Within PET-OMat-S (machine-learned potential), SnCa₆S₈ (space group No. 225) (remark: without LO-TO splitting) is found to have an ω_max(Γ) of 274 1/cm.

ZnInMgSr (space group No. 160) was studied in MACE-MPA-0 (machine-learned potential) (remark: without LO-TO splitting), where its ω_max(Γ) equals 226 1/cm.

Within DFT (r2SCAN), TiNb₂SiC₄ (space group No. 156) (uniaxially strained by +0.8% along [11-20]) (remark: without LO-TO splitting) is found to have an ω_max(Γ) of 731 1/cm.

Within MACE-MPA-0 (machine-learned potential), NaBTiO₄ (space group No. 82) (remark: without LO-TO splitting) is found to have an ω_max(Γ) of 877 1/cm.

InGa2Al2P5 (space group Imm2) was studied in DFT (r2SCAN) (remark: without LO-TO splitting), where its ω_max(Γ) equals 455 1/cm.

Within DFT (r2SCAN), Ga₂Re₂YC (space group No. 123) (remark: without LO-TO splitting) is found to have an ω_max(Γ) of 570 1/cm.

Cu₅Ir₂ (space group No. 12) was studied in DFT (PBEsol) (remark: without LO-TO splitting), where its ω_max(Γ) equals 245 1/cm.

Within DFT (r2SCAN), PdBaSe₂O₆ (space group No. 15) (remark: without LO-TO splitting) is found to have an ω_max(Γ) of 843 1/cm.

Ni₂Sc₃Hf (space group No. 42) was studied in DFT (PBEsol) (remark: without LO-TO splitting), where its ω_max(Γ) equals 222 1/cm.

Within hybrid DFT (HSE06), ordered Hf₀.₇₅Ti₀.₂₅O₂ (space group No. 121) (remark: without LO-TO splitting) is found to have an ω_max(Γ) of 768 1/cm.

Within GFN1-xTB (tight binding), Ga₄NP₂As (space group No. 8) (remark: without LO-TO splitting) is found to have an ω_max(Γ) of 386 1/cm.

In₂NaSbTe₂ (space group No. 119) was studied in DFT (r2SCAN) (remark: without LO-TO splitting), where its ω_max(Γ) equals 187 1/cm.

Within DFT (PBEsol), cesium niobate (CsNbO₃) (space group No. 160) (remark: without LO-TO splitting) is found to have an ω_max(Γ) of 637 1/cm.

Sn2Si3C4Ge (space group R3m) (at 6 GPa) was studied in DFT (r2SCAN) (remark: without LO-TO splitting), where its ω_max(Γ) equals 845 1/cm.

Within MACE-MPA-0 (machine-learned potential), Sb₃AlN₃P (space group No. 156) (remark: doubtful: it relaxed to a cell whose proportions differ from the given one's by over 8%; without LO-TO splitting) is found to have an ω_max(Γ) of 568 1/cm.

Within r²SCAN+D3(BJ), tellurium trioxide (TeO₃) (space group No. 58) (remark: without LO-TO splitting) is found to have an ω_max(Γ) of 846 1/cm.